When Mo2O2IBr3 (P1) is calculated with PBEsol+SOC (remark: doubtful), the net magnetization is 0.26 μB per atom.